| Formula | System | Theory | Remark | Result |
|---|---|---|---|---|
| pristine hexagonal La2O3(0001) | C atom (bonded to H and 2 C, and to La of the surface) of intact adsorbed hexafluoroacetylacetone (enol), adsorbed at an areal density of 0.83/nm² | PBEsol ΔSCF on r2SCAN+rVV10 geometries | its lab check passed, but had no case like this; a little less sure, as it converged slowly | core-level C 1s binding energy (from the vacuum level of the adsorbate-free surface, calibrated to one measured line) 289.00 eV |
| SiO2(101) (α-cristobalite, single SiOH: 4.9 nm⁻²) | C atom (in a molecule with no bond to the surface; bonded to 3 H and C; one of 4 alike) of intact adsorbed Ni(acac)2, adsorbed at an areal density of 0.61/nm² | HSE06 ΔSCF on r2SCAN+rVV10 geometries | its lab check passed, but had no case like this | core-level C 1s binding energy (from the vacuum level of the adsorbate-free surface, calibrated to one measured line) 290.83 eV |
| clean Si(100)-p(2×2) with buckled dimers | C atom (in C12H29N3Ta; bonded to 3 H and C; 1.6 Å above the adsorbate-free surface's top heavy atom; one of 2 alike) of reacted Ta(NtBu)(NEt2)3 (split into C12H29N3Ta (on Si) and C4H10N (on Si)), adsorbed at an areal density of 0.42/nm² | HSE06 ΔSCF on r2SCAN+rVV10 geometries | its lab check passed, but had no case like this; other products may be lower | core-level C 1s binding energy (from the vacuum level of the adsorbate-free surface, calibrated to one measured line) 289.58 eV |
| bare β-Si3N4(0001) | C atom (in CH3; bonded to 3 H, and to Si of the surface; one of 2 alike) of reacted AlMe2(OiPr) (split into Al (on N), 2 × CH3 (on Si) and C3H7O (on Si)), coverage 0.67 per nm² | HSE06 ΔSCF on r2SCAN+rVV10 geometries | its lab check passed, but had no case like this; the surface is metastable, as it has a lower form; other products may be lower | core-level C 1s binding energy (from the vacuum level of the adsorbate-free surface, calibrated to one measured line) 289.51 eV |
| (-111)-oriented monoclinic HfO2 after surface hydroxylation (2.3 × 10¹⁴ terminal and 2.3 × 10¹⁴ bridging OH groups/cm²) | C atom (in C3NiO3; bonded to O and Ni, and to Hf of the surface) of the adsorbed product of the step Ni(CO)4 → Ni(CO)3* + CO, adsorbed at an areal density of 0.76/nm² | r2SCAN ΔSCF on r2SCAN+rVV10 geometries | its lab check passed, but had no case like this; the product may have lower forms; less sure, as electrons probably drifted into a level that the hole pulls down | core-level C 1s binding energy (from the vacuum level of the adsorbate-free surface, calibrated to one measured line) 292.30 eV |
| adsorbate-free Ni(111) | C atom (in C5MoO5; bonded to O and Mo, and to 3 Ni of the surface; one of 3 alike) of reacted Mo(CO)6 (split into C5MoO5 (on Ni) and CO (on Ni)), adsorbed at an areal density of 1.20/nm² | RPBE ΔSCF on r2SCAN+rVV10 geometries | its lab check passed, but had no case like this; other products may be lower | core-level C 1s binding energy (from the Fermi level, calibrated to one measured line) 285.18 eV |
| adsorbate-free W(110) | C atom (bonded to O and Ru, and to 2 W of the surface) of intact adsorbed RuCpEt(CO)2, adsorbed at an areal density of 0.88/nm² | RPBE ΔSCF on r2SCAN+rVV10 geometries | its lab check passed, but had no case like this | core-level C 1s binding energy (from the Fermi level, calibrated to one measured line) 284.70 eV |
| adsorbate-free Pd(111) | C atom (bonded to H and 2 O) of intact adsorbed HCOOH, adsorbed at an areal density of 0.95/nm² | PBEsol ΔSCF on r2SCAN+rVV10 geometries | - | core-level C 1s binding energy (from the Fermi level, calibrated to one measured line) 287.41 eV |